Calculations on Cd substituting for Al in AlGaP2 (P-4m2) (1 in 8) with PBEsol (remark: doubtful: it includes the strain energy of another functional's geometry) yield a ΔE_sub of 1.89 eV.